Si8 Ta1 W3 (space group P4/mmm) by AM05 → electronic density of states near the Fermi level (within about 0.4 eV) 0.183 states/eV per atom
Mo3 Ru5 (space group P-6m2) by PBEsol → elastic stiffness constant C33 582.9 GPa, elastic stiffness constant C44 139.9 GPa, Poisson's ratio (Hill) 0.299, polycrystalline longitudinal sound velocity 6.564 km/s, polycrystalline transverse sound velocity 3.513 km/s, θ_D from elastic constants 484.0 K
Sn2TiTe6 (space group C2/m) by PBEsol+DMFT → largest persistent d-electron local moment in the paramagnet 0.153 μ_B, largest instantaneous d-electron local moment 1.551 μ_B, quasiparticle mass renormalisation 1.042
Ca1 La1 Se2 (space group P4/mmm) by MACE-MPA-0 (machine-learned potential) → ΔE_f -1.98 eV per atom
Hf3TaPd2 (space group P4mm) by PBEsol → ΔE_f -0.41 eV per atom
BaPdO3 (space group P6322) by SG4 (remark: without LO-TO splitting) → highest optical phonon frequency at Γ 604 1/cm
In4 N1 Sb3 (space group Pmm2) by r2SCAN → lowest zone-center optical phonon frequency (negative if imaginary) 36.04 1/cm
ScNiSn (space group F-43m) by PBEsol → electronic density of states near the Fermi level (within about 0.2 eV) 1.060 states/eV per atom, mean carrier speed at the Fermi energy 2.849 10⁵ m/s, Voigt–Reuss–Hill shear modulus 44.94 GPa, Hill Young's modulus E_H 118.0 GPa, elastic stiffness constant C11 188.2 GPa, elastic stiffness constant C12 64.11 GPa
TlSrSCl (space group R3m) by r2SCAN (remark: doubtful) → conduction-band effective mass 1.17 m₀
Al5 Sr1 (space group F-43m) by LDA (remark: doubtful) → electronic density of states near the Fermi level (within about 0.2 eV) 0.587 states/eV per atom
Cu2 Ti1 (space group P6/mmm) by PBEsol+DMFT → largest persistent d-electron local moment in the paramagnet 0.182 μ_B, largest instantaneous d-electron local moment 1.671 μ_B, quasiparticle mass renormalisation 1.168
La2 Mg1 N1 Zn1 (space group P4/mmm), at 1.5 GPa by PBEsol → lattice constant a 5.066 Å, unit-cell edge length c 4.184 Å, D_calc 5.901 g/cc, mean nearest-neighbour distance 2.507 Å, shortest bond length from Mg to its first coordination sphere 2.092 Å, d_max from Mg to its first coordination shell 2.092 Å